Computed values

Compound, Space group, Case, Method, Remark, Result
thenardite-type Cd2SiO4(001), -, terminated by 2 O over Cd2Si, r2SCAN meta-GGA, -, outward displacement of the outermost O atoms relative to the slab centre -0.04 Å
ZnGeF6(0001), "R-3, No. 148", terminated by half a plane of Zn over 3 F, r2SCAN meta-GGA, -, outward displacement of the outermost Zn atoms relative to the slab centre -2.04 Å
A15 Ta3Au, Pm-3n, "(110) surface, ending in half a plane of Au over Ta", r2SCAN meta-GGA, -, outward displacement of the outermost Au atoms relative to the slab centre -0.24 Å
Na3NiH5(111), "Cmcm, No. 63", terminated by Na over Na, r2SCAN meta-GGA, -, outward displacement of the outermost Na atoms relative to the slab centre -0.82 Å
AlF3(110), "P4/mbm, No. 127", terminated by 2 F (out of 3 F) over F (out of 3 F) and Al2F2, r2SCAN meta-GGA, -, outward displacement of the outermost F atoms relative to the slab centre 0.05 Å
Tm6Ni2Ga(101), "Immm, No. 71", terminated by half a plane of Ga over TmNi, r2SCAN meta-GGA, -, outward displacement of the outermost Ga atoms relative to the slab centre -0.47 Å
Ta2Si(101), "I4/mcm, No. 140", terminated by Ta over Si, r2SCAN meta-GGA, -, outward displacement of the outermost Ta atoms relative to the slab centre -0.22 Å
HfTaSn(101), "I4/mmm, No. 139", terminated by half a plane of Ta over Sn, r2SCAN meta-GGA, -, outward displacement of the outermost Ta atoms relative to the slab centre -0.61 Å
ThCr2Si2-type HoIr2Si2(001), -, terminated by half a plane of Ho over Si, r2SCAN meta-GGA, -, outward displacement of the outermost Ho atoms relative to the slab centre -0.38 Å
Ba2LaInTe5, Cmc21, "(010) surface, ending in LaTe over Te", r2SCAN+rVV10, -, outward displacement of the outermost Te atoms relative to the slab centre 0.09 Å; outward displacement of the outermost La atoms relative to the slab centre -0.21 Å
BaPdSi(100), "P213, No. 198", terminated by Pd over Ba, r2SCAN meta-GGA, -, outward displacement of the outermost Pd atoms relative to the slab centre -0.23 Å
Sc3As2(100), "Pnma, No. 62", terminated by Sc over As and Sc, r2SCAN meta-GGA, -, outward displacement of the outermost Sc atoms relative to the slab centre -0.20 Å
BiRuO4(11-1), "C2/c, No. 15", terminated by O over half a plane of Bi and O, r2SCAN meta-GGA, -, outward displacement of the outermost O atoms relative to the slab centre -0.07 Å
ScZrN2, P4/mmm, "(100) surface, ending in half a plane of ZrN over ScN", r2SCAN meta-GGA, -, outward displacement of the outermost Zr atoms relative to the slab centre -0.24 Å; outward displacement of the outermost N atoms relative to the slab centre -0.13 Å
Sn2(BF4)F3(001), "Pnma, No. 62", terminated by Sn over F, r2SCAN+rVV10, -, outward displacement of the outermost Sn atoms relative to the slab centre -0.09 Å
EuCl2(011), "Pnma, No. 62", terminated by Cl over Cl and Eu, r2SCAN+rVV10, -, outward displacement of the outermost Cl atoms relative to the slab centre -0.13 Å
IrSb2(001), "P21/c, No. 14", terminated by Sb over Sb and Ir, r2SCAN meta-GGA, -, outward displacement of the outermost Sb atoms relative to the slab centre -0.26 Å
In3SbTe2(001), "Immm, No. 71", terminated by Te over In, r2SCAN+rVV10, -, outward displacement of the outermost Te atoms relative to the slab centre 0.11 Å
Ba2SrBN3(101), "P4/mmm, No. 123", terminated by half a plane of Sr over Ba, r2SCAN meta-GGA, "The ionisation energy lies outside the usual range, so it may be wrong", outward displacement of the outermost Sr atoms relative to the slab centre -0.52 Å
MgSc2S4(110), "Fd-3m, No. 227", "terminated by half a plane of S over half a plane of Sc, half a plane of S and MgScS2", r2SCAN meta-GGA, -, outward displacement of the outermost S atoms relative to the slab centre 0.09 Å
PtB(01-12), "R-3m, No. 166", terminated by B over Pt, r2SCAN meta-GGA, -, outward displacement of the outermost B atoms relative to the slab centre -0.26 Å
ZrNiAl-type LaPtSn(10-10), -, terminated by La over Pt, r2SCAN meta-GGA, -, outward displacement of the outermost La atoms relative to the slab centre -0.17 Å
SrAg2BiF8(012), "P-1, No. 2", "terminated by F over F, F and F", r2SCAN meta-GGA, -, outward displacement of the outermost F atoms relative to the slab centre -0.05 Å
CeRh2P2, P4/nmm, "(112) surface, ending in Rh over P", r2SCAN meta-GGA, -, outward displacement of the outermost Rh atoms relative to the slab centre -0.65 Å
Sr2MgReO6(31-1), "C2/m, No. 12", terminated by O over O, r2SCAN meta-GGA, -, outward displacement of the outermost O atoms relative to the slab centre -0.17 Å
Sr3Mn2WO9(10-10), "P-3m1, No. 164", "terminated by half a plane of O over SrMnO, 2 O and SrWO", r2SCAN meta-GGA, -, outward displacement of the outermost O atoms relative to the slab centre -0.21 Å
ZnC4N2S4O8F12(001), "P21/c, No. 14", "terminated by F (out of NOF) over F, CF, NO (out of NOF), S, OF, S, O, C, O, ZnF4, O, C, O, S, OF, S and NOF", r2SCAN+rVV10, -, outward displacement of the outermost F atoms relative to the slab centre -0.02 Å
Y2P4O13(100), "C2221, No. 20", "terminated by half a plane of O over 2 O (out of PO2), half a plane of Y2P2O4, P (out of PO2), half a plane of O and O", r2SCAN meta-GGA, -, outward displacement of the outermost O atoms relative to the slab centre -0.15 Å
YAsS(100), "Pnma, No. 62", terminated by S over Y, r2SCAN meta-GGA, -, outward displacement of the outermost S atoms relative to the slab centre 0.08 Å
C4H16I4N2O2Pb(100), "P21/c, No. 14", "terminated by OH over H, H and H", r2SCAN+rVV10, -, outward displacement of the outermost H atoms relative to the slab centre -0.61 Å; outward displacement of the outermost O atoms relative to the slab centre -0.46 Å
Mg2CrRh5B2, P4/mbm, "(001) surface, ending in half a plane of Mg2CrB2 over 5 Rh", r2SCAN meta-GGA, -, outward displacement of the outermost Mg atoms relative to the slab centre -0.11 Å; outward displacement of the outermost Cr atoms relative to the slab centre 0.08 Å; outward displacement of the outermost B atoms relative to the slab centre -0.30 Å
Ta2NiS5(021), "Cmcm, No. 63", "terminated by S over S, Ta, Ni and S", r2SCAN+rVV10, -, outward displacement of the outermost S atoms relative to the slab centre -0.18 Å